{"compound": "Ni₃B(011) [Pnma] covered by YB₁₂(110) [Fm3̄m]", "method": "r²SCAN+rVV10", "work of separation W_sep [J m-2]": 5.31, "shortest nearest-neighbour distance across the interface [angstrom]": 1.99, "ΔΦ (film relative to the substrate) [eV]": 0.69}
{"compound": "AlP(110) [F4̄3m] covered by CuBr(110) [F4̄3m]", "method": "r²SCAN+rVV10", "ideal work of separation [J m-2]": 1.27, "smallest atom-to-atom distance between the two slabs [angstrom]": 2.17, "interface dipole energy [eV]": -0.38}